At the r2SCAN+rVV10 level, Ca3MgN2 (space group C2/m) shows a σ_abs/V for a small spherical nanoparticle in water at λ = 400–700 nm of 13 μm²/μm³ and a σ_abs/V for a small spherical nanoparticle in water at λ = 700–1350 nm of 18 μm²/μm³.